Task: estimate the DD-r2SCAN result for Cl(As) in GaAs (net spin 0 μB at charge +2 and 1 μB at charge +1) (remark: one charge is never the lowest (negative U); such values missed their lab check).
Answer: structural relaxation energy of the q = +2 state from the atomic positions of the q = +1 state 0.53 eV, Huang–Rhys factor in charge state +2, starting from the geometry of charge state +1 35, energy of the effective phonon mode at charge +2, 1D configuration coordinate for the +2/+1 transition 15 meV, energy of the effective phonon mode at charge +1, 1D configuration coordinate for the +2/+1 transition 13 meV and PL FWHM (0 K, hole capture, initial charge +1) 0.22 eV